hexagonal GaN (P63/mmc, no. 194) by GGA-PBE -> static dielectric constant 69.7 [measured: GaN (wurtzite, P63mc): static permittivity = 9]